Calculations on Nb₅Ge₃ (101) grown on K₂Te (111) with r²SCAN+rVV10 yield a shortest nearest-neighbor distance across the interface of 2.99 Å and an interface dipole barrier of 2.64 eV.
With r²SCAN+rVV10, we obtain for YPd₃ (100) grown on ScF₃ (100) a shortest nearest-neighbor distance across the interface of 2.35 Å and an interface dipole barrier of -0.747 eV.
Calculations on Hf₅Ge₃ (10-10) grown on AgInS₂ (110) with r²SCAN+rVV10 yield a shortest nearest-neighbor distance across the interface of 2.51 Å and an interface dipole barrier of -1.66 eV.
With r²SCAN+rVV10, we obtain for TiAlN₂ (001) [rock salt (100)] grown on TbPO₄ (110) a shortest nearest-neighbor distance across the interface of 1.88 Å and an interface dipole barrier of 0.230 eV.
With r²SCAN+rVV10, we obtain for TiAl (110) grown on SrP (10-10) a shortest nearest-neighbor distance across the interface of 2.46 Å and an interface dipole barrier of 1.93 eV.
Calculations on Cu (110) grown on IrAs₃ (110) with r²SCAN+rVV10 yield a shortest nearest-neighbor distance across the interface of 2.38 Å and an interface dipole barrier of -0.225 eV.
With r²SCAN+rVV10, we obtain for P4/nmm InBi(001) on P-4m2 Si3Ge(110) [diamond structure (100)] a shortest nearest-neighbor distance across the interface of 2.61 Å.
Calculations on PdSb₂ (100) grown on BaSnF₆ (11-20) with r²SCAN+rVV10 yield a shortest nearest-neighbor distance across the interface of 2.89 Å and an interface dipole barrier of -0.0726 eV.
With r²SCAN+rVV10, we obtain for Sb (0001) grown on Sb₂Te₂Se (0001) a shortest nearest-neighbor distance across the interface of 3.73 Å and an interface dipole barrier of -0.128 eV.
With r²SCAN+rVV10, we obtain for Sn (110) grown on hexagonal CdSe (10-10) a shortest nearest-neighbor distance across the interface of 2.74 Å and an interface dipole barrier of -0.327 eV.
With r²SCAN+rVV10, we obtain for Fm-3m Pt(100) on Pnma GeSe(100) a shortest nearest-neighbor distance across the interface of 2.35 Å and an interface dipole barrier of 1.56 eV.
Calculations on Ag (111) grown on TlSbTe₂ (0001) with r²SCAN+rVV10 yield a shortest nearest-neighbor distance across the interface of 2.74 Å and an interface dipole barrier of 0.887 eV.